First-principles data

Formula & Symmetry & System & Method & Remark & Highest-frequency Γ mode without LO–TO splitting [cm^-1] \\
\hline
CH$_{4}$ & I-43m, no. 217 & at 0.5 GPa & HSE06+D3 & without LO-TO splitting & 3173 \\